Simulation summary

According to r²SCAN+rVV10, BiIn2P in I-42d has a ΔHf of -0.16 eV/atom. According to r²SCAN, GaLa2Zn7 in P4mm has a ΔHf of -0.43 eV/atom. At the HSE06 level, chalcopyrite MgSb2Sn shows a ΔHf of -0.21 eV/atom. At the HSE06+D3 level, C7F8N8S8Sn9 in Cm (no spin) shows a ΔHf of -0.52 eV/atom. At the r²SCAN+U level, La3LiMnO7 in P21/m shows a ΔHf of -3.20 eV/atom. According to r²SCAN+rVV10, kotoite-type trimagnesium diborate has a ΔHf of -2.93 eV/atom. According to r²SCAN, sodium dysprosium double tungstate (NaDyW2O8) in I-4 has a ΔHf of -2.75 eV/atom. At the HSE06 level, SrAg2SnS4 in I222 shows a ΔHf of -0.83 eV/atom. At the r²SCANh level, O48Pt7Sr8Te8Ti in P312 shows a ΔHf of -1.68 eV/atom. According to r²SCAN, PdRh2Te6 in C2/m has a ΔHf of -0.40 eV/atom. According to r²SCAN, Ti2IrB2 in Pnnm has a ΔHf of -0.98 eV/atom. At the r²SCAN+rVV10 level, TiRhCu2 in I4/mmm shows a ΔHf of -0.41 eV/atom. According to r²SCAN+rVV10, SSe7Zn8 in F-43m has a ΔHf of -0.84 eV/atom. At the r²SCAN level, silicon monoselenide (SiSe) in Cmc21 shows a ΔHf of -0.34 eV/atom. At the r²SCAN+rVV10 level, Ag8Hg3AuGe4Te8S8 in P1 shows a ΔHf of -0.15 eV/atom. According to r²SCAN+rVV10, Bi2SnTe4 in R-3m has a ΔHf of -0.27 eV/atom. In the lab, Bi2SnTe4 (R-3m) shows a formation enthalpy of -170.5 kJ/mol (298 K, EMF). At the r²SCAN+U+rVV10 level, KMnPO4·H2O in Pmn21 shows a ΔHf of -2.07 eV/atom. According to r²SCAN, palmierite-type tribarium phosphate (no spin) has a ΔHf of -3.15 eV/atom. As measured, Ba3(PO4)2 (R-3m) has a formation enthalpy of -998 kcal/mol, or -3.329 eV/atom (298 K). According to r²SCAN, AuBiY in F-43m has a ΔHf of -0.70 eV/atom. According to r²SCAN+rVV10, CuNb3O8 in C2/m has a ΔHf of -2.46 eV/atom. According to r²SCAN, indium antimonate (InSbO4) in P2/c has a ΔHf of -1.71 eV/atom. According to r²SCAN, CaGeSr in P4/nmm has a ΔHf of -0.67 eV/atom. According to r²SCANh, Hg3TeS2 in C2 has a ΔHf of -0.22 eV/atom. At the r²SCAN level, scheelite-type lithium gadolinium double molybdate in I-4 shows a ΔHf of -2.59 eV/atom. At the r²SCAN+rVV10 level, K2N2O5 in P1 shows a ΔHf of -1.06 eV/atom. At the r²SCAN+rVV10 level, Sc2Si2O7 in P21/c shows a ΔHf of -3.42 eV/atom. According to r²SCAN+rVV10, cesium hexanitrocobaltate(III) (Cs3Co(NO2)6) in Fm-3 has a ΔHf of -0.90 eV/atom. At the r²SCAN+rVV10 level, KSbO3 in R-3 shows a ΔHf of -1.83 eV/atom. At the r²SCAN+rVV10 level, C2HCl5 in P21/c shows a ΔHf of -0.32 eV/atom. According to r²SCAN, Ag5Au5Zn2 in C2/m has a ΔHf of -0.10 eV/atom. According to r²SCAN, Ga3IrTi2 in P63/mmc (no spin) has a ΔHf of -0.57 eV/atom. At the r²SCAN+U level, Ca8La8Co7MnNb8O48 in P1 shows a ΔHf of -3.06 eV/atom.